Calculated properties

- beta-silicon nitride, +1% axial strain in the [0001] direction: r2SCAN average strain perpendicular to the loading direction -0.179 %
- Zr₂InN MAX phase, +0.75% axial strain in the [0001] direction: r2SCAN average strain perpendicular to the loading direction -0.218 %
- LiNbO3-type zinc metastannate (space group R3c), +3% axial strain in the [11̄00] direction: r2SCAN average strain perpendicular to the loading direction -0.962 %
- Fe₄Al₃ intermetallic (space group I4/mmm), +4.5% axial strain in the [001] direction: r2SCAN average strain perpendicular to the loading direction -1.468 %
- hafnium iron nickel silicide HfFeNiSi₂ (space group I4̄m2), -1.6% axial strain in the [001] direction: r2SCAN average strain perpendicular to the loading direction 0.474 %
- Ge₅Si (space group P3m1), +1.6% axial strain in the [0001] direction: r2SCAN average strain perpendicular to the loading direction -0.213 %
- Mg₂Zn₃Se₄Te (space group R3m), -1.2% axial strain in the [11̄00] direction: HSE06 average strain perpendicular to the loading direction 0.356 %
- ordered In₀.₅Al₀.₅N (space group P3m1), -1.5% axial strain in the [0001] direction: r2SCAN average strain perpendicular to the loading direction 0.415 %